Zr2N (P4_2/mnm), (001) surface plane, 8.2 Å thin film
functional: DFT (PBEsol)
mean nearest-neighbour distance: 2.158 angstrom
height difference between the highest and lowest nuclei in the film: 6.328 angstrom
shortest interatomic distance d_min: 2.070 angstrom

cubic perovskite potassium trifluoromagnesate
functional: PBE+D3(BJ)
calculated widest band gap in the vicinity of the Fermi level: 7.404 eV
calculated energy separation between the highest filled and lowest empty states: 7.404 eV

InBP2 (R3m), (11-20) surface, 3.6 Å film
functional: r2SCAN+rVV10
ionization energy: 5.54 eV

SnPbSeTe (R3m), (11-20) surface plane, 6.6 Å thin film
functional: HSE06@PBE
electron affinity (EA): 3.91 eV

ordered K0.25Na0.75In0.5Al0.5 (P-4m2), indium-site thallium (Tl(In)) (site 2 of 2), on 1 of 8 sublattice sites
functional: DFT (PBEsol)
substitution energy: 0.06 eV

Sb2Te3 (diantimony tritelluride) (R-3m), 2D sheet, number of layers: 2
functional: DFT-LDA
ionization energy: 4.92 eV

InCu2ScO4 (P-3m1), indium-site tin (Sn(In)), (0001)-oriented, in-plane biaxial strain of -1%, 1 of 4 sites doped
functional: r2SCAN meta-GGA
calculated widest band gap in the vicinity of the Fermi level: 0.569 eV
calculated energy separation between the highest filled and lowest empty states: 0.000 eV

ordered Ga0.5Al0.5BN2 (Amm2), neutral nitrogen-site vacancy (V(N)) (next to 2 Al and 2 B), 32 atoms/cell
functional: DFT (PBEsol)
net spin magnetization integrated over the cell: 1 μB
maximum atom-resolved spin moment: 0.076 μB

ordered Cd0.5Mg0.125Zn0.375Se0.375Te0.625 (Pm)
functional: DFT (PBEsol)
harmonic mean of the directional hole effective masses: 0.189 mₑ
E_mix (ref. Cd4Zn4Se3Te5 and Cd4Mg4Se3Te5, both Pm): -1.424 meV atom⁻¹

Ni4CoSi10 (Immm), silicon-site indium (In(Si)) (next to 2 Co, 2 Ni and 6 Si), doped with 10% indium
functional: DFT (PBE)
unit cell dimension a: 3.871 angstrom
length of lattice vector b: 5.538 angstrom
c-axis length: 19.48 angstrom
avg. dopant–NN distance (10 neighbors): 2.686 angstrom
volume change per atom: 5.119 %

MgGe2O5 (Pc), P substituting for O (site 2 of 10), 1 in 20
functional: HSE06@PBE
remark: doubtful
calculated widest band gap in the vicinity of the Fermi level: 1.666 eV

galena (lead monosulfide), (001) surface plane, 11.7 Å thin film
functional: DFT (PBEsol)
electron affinity (EA): 3.31 eV
experimental value: PbS (Fm-3m): electron affinity 4.6 eV (300 K)